First-principles data

| formula | case | functional | remark | result |
|---|---|---|---|---|
| Ca–Sn pair (neutral atoms, isolated) | lowest electronic state found, relative to the separate atoms | scalar-relativistic LDA | not checked against measurements | interaction energy (1.2 Å apart) 73.10 eV; interaction energy (1.3 Å apart) 49.49 eV; interaction energy (1.4 Å apart) 33.37 eV; interaction energy (1.5 Å apart) 22.45 eV; interaction energy (1.6 Å apart) 15.07 eV; interaction energy (1.8 Å apart) 6.658 eV |
| Xe–Hg pair (neutral atoms, isolated) | lowest electronic state found, relative to the separate atoms | scalar-relativistic CCSD(T) | not checked against measurements | interaction energy (1.8 Å apart) 17.03 eV; interaction energy (2 Å apart) 8.916 eV; interaction energy (2.2 Å apart) 4.854 eV; interaction energy (2.4 Å apart) 2.712 eV; interaction energy (2.6 Å apart) 1.526 eV; interaction energy (2.8 Å apart) 0.847 eV |
| Os–Au pair (neutral atoms, isolated) | lowest electronic state found, relative to the separate atoms | scalar-relativistic CCSD(T) | not checked against measurements; lacks spin-orbit coupling, which matters here | interaction energy (1.2 Å apart) 127.1 eV; interaction energy (1.3 Å apart) 80.66 eV; interaction energy (1.4 Å apart) 51.46 eV; interaction energy (1.5 Å apart) 32.78 eV; interaction energy (1.6 Å apart) 20.67 eV; interaction energy (1.8 Å apart) 7.337 eV |
| Zn–Te pair (neutral atoms, isolated) | lowest electronic state found, relative to the separate atoms | scalar-relativistic LDA | not checked against measurements | interaction energy (2.2 Å apart) -1.539 eV; interaction energy (2.4 Å apart) -1.581 eV |
| Y–Pb pair (neutral atoms, isolated) | lowest electronic state found, relative to the separate atoms | scalar-relativistic PBE0 | not checked against measurements; lacks spin-orbit coupling, which matters here | interaction energy (1.1 Å apart) 188.2 eV; interaction energy (1.2 Å apart) 126.2 eV; interaction energy (1.3 Å apart) 85.91 eV; interaction energy (1.4 Å apart) 58.97 eV; interaction energy (1.5 Å apart) 40.43 eV; interaction energy (1.6 Å apart) 27.46 eV |
| Cl–Hg pair (neutral atoms, isolated) | lowest electronic state found, relative to the separate atoms | scalar-relativistic CCSD(T) | not checked against measurements | interaction energy (0.45 Å apart) 2641.1 eV; interaction energy (0.5 Å apart) 1919.6 eV; interaction energy (0.6 Å apart) 1084.8 eV; interaction energy (0.7 Å apart) 646.8 eV; interaction energy (0.8 Å apart) 389.3 eV; interaction energy (0.9 Å apart) 238.6 eV |
| an isolated pair of neutral Rb and Ru atoms | lowest electronic state found, relative to the separate atoms | scalar-relativistic r²SCAN | not checked against measurements | interaction energy (2.2 Å apart) 0.285 eV; interaction energy (2.4 Å apart) -0.282 eV; interaction energy (2.6 Å apart) -0.645 eV |
| an isolated pair of neutral He and F atoms | lowest electronic state found, relative to the separate atoms | scalar-relativistic CCSD(T) | not checked against measurements | interaction energy (2 Å apart) 0.065 eV; interaction energy (2.2 Å apart) 0.020 eV |